Simulation summary

Ba2Sr3Ta2Nb2O15 (#156)
functional: DFT-r2SCAN
remark: doubtful: the cell and its end members may not have kept one structure
ΔH_mix relative to Ba5Ta2Nb2O15 (P-3m1) and Sr5Ta2Nb2O15 (P-3m1): 4.652 meV per atom